{"formula": "wolframite-type MgWO4", "case": "point defect Si_W, 1/4 substitution", "xc": "vdW-DF", "total spin moment per cell [μB]": 2, "largest local spin magnetic moment μ_spin [μB]": 0.615}
{"formula": "Pt2Cu3", "sg": "C2/m", "xc": "optB88-vdW", "electronic density of states near the Fermi level (within about 0.4 eV) [states/eV per atom]": 0.582}